Computed values

We ran r2SCAN+rVV10 on the sodium indium gallium bromide NaInGa2Br8 (P-3) and found that its mean net atomic charge of Na from Bader analysis is 0.87 e, its mean net atomic charge of In from Bader analysis is 0.81 e, its mean net atomic charge of Ga from Bader analysis is 1.41 e and its mean net atomic charge of Br from Bader analysis is -0.56 e.

We ran DFT-r2SCAN on La8In2Ga intermetallic (Immm) and found that its mean net atomic charge of La from Bader analysis is 0.67 e, its mean net atomic charge of In from Bader analysis is -1.76 e and its mean net atomic charge of Ga from Bader analysis is -1.86 e.

We ran DFT-r2SCAN on LaCu4Ga intermetallic (Cmmm) and found that its mean net atomic charge of La from Bader analysis is 1.46 e, its mean net atomic charge of Cu from Bader analysis is -0.31 e and its mean net atomic charge of Ga from Bader analysis is -0.20 e.

We ran DFT-r2SCAN on Sr3PtIn3 (C2/m) and found that its mean net atomic charge of Sr from Bader analysis is 1.33 e, its mean net atomic charge of Pt from Bader analysis is -1.61 e and its mean net atomic charge of In from Bader analysis is -0.79 e.

We ran DFT-r2SCAN on Nb4Ir5Ga intermetallic (Pmmm) and found that its mean net atomic charge of Nb from Bader analysis is 1.28 e, its mean net atomic charge of Ir from Bader analysis is -1.14 e and its mean net atomic charge of Ga from Bader analysis is 0.57 e.

When the tin telluride Sn7Te10 (R-3m) is calculated with r2SCAN+rVV10, the mean net atomic charge of Sn from Bader analysis is 0.71 e and the mean net atomic charge of Te from Bader analysis is -0.50 e.

When ZnC4N4H2S6 (Pbcn) is calculated with r2SCAN+rVV10, the mean net atomic charge of Zn from Bader analysis is 0.96 e, the mean net atomic charge of C from Bader analysis is 0.22 e, the mean net atomic charge of N from Bader analysis is -0.78 e, the mean net atomic charge of H from Bader analysis is 0.50 e and the mean net atomic charge of S from Bader analysis is 0.05 e.

When the lanthanum yttrium molybdenum oxide LaY3Mo4O14 (P-1) is calculated with r2SCAN+U, the mean net atomic charge of La from Bader analysis is 2.16 e, the mean net atomic charge of Y from Bader analysis is 2.27 e, the mean net atomic charge of Mo from Bader analysis is 2.37 e and the mean net atomic charge of O from Bader analysis is -1.32 e.

We ran r2SCAN+rVV10 on the potassium zirconium iodide K2ZrI6 (R-3) and found that its mean net atomic charge of K from Bader analysis is 0.86 e, its mean net atomic charge of Zr from Bader analysis is 2.06 e and its mean net atomic charge of I from Bader analysis is -0.63 e.

When the iridium telluride Ir2Te3 (Pbcn) is calculated with DFT-r2SCAN, the mean net atomic charge of Ir from Bader analysis is -0.35 e and the mean net atomic charge of Te from Bader analysis is 0.24 e.

When the yttrium vanadium tin germanide YV6Sn2Ge4 (P6/mmm) is calculated with DFT-r2SCAN, the mean net atomic charge of Y from Bader analysis is 1.57 e, the mean net atomic charge of V from Bader analysis is 0.62 e, the mean net atomic charge of Sn from Bader analysis is -0.41 e and the mean net atomic charge of Ge from Bader analysis is -1.11 e.

We ran r2SCAN+U on the rubidium strontium plutonium iodide RbSrPu2I8 (P2/m) and found that its mean net atomic charge of Rb from Bader analysis is 0.83 e, its mean net atomic charge of Sr from Bader analysis is 1.57 e, its mean net atomic charge of Pu from Bader analysis is 1.67 e and its mean net atomic charge of I from Bader analysis is -0.72 e.

We ran DFT-r2SCAN on the strontium hafnium vanadium oxide SrHfV2O8 (C2/m) and found that its mean net atomic charge of Sr from Bader analysis is 1.71 e, its mean net atomic charge of Hf from Bader analysis is 2.78 e, its mean net atomic charge of V from Bader analysis is 2.28 e and its mean net atomic charge of O from Bader analysis is -1.13 e.

When Bi4O4Se3 (Amm2) is calculated with DFT-r2SCAN, the mean net atomic charge of Bi from Bader analysis is 1.76 e, the mean net atomic charge of O from Bader analysis is -1.24 e and the mean net atomic charge of Se from Bader analysis is -0.69 e.

We ran DFT-r2SCAN on Sc2InAl (Pmmm) and found that its mean net atomic charge of Sc from Bader analysis is 1.25 e, its mean net atomic charge of In from Bader analysis is -1.37 e and its mean net atomic charge of Al from Bader analysis is -1.14 e.

When C12H14N2O10U (P-1) is calculated with r2SCAN+rVV10, the mean net atomic charge of N from Bader analysis is -1.31 e, the mean net atomic charge of H from Bader analysis is 0.41 e, the mean net atomic charge of U from Bader analysis is 3.12 e, the mean net atomic charge of C from Bader analysis is 0.47 e and the mean net atomic charge of O from Bader analysis is -1.19 e.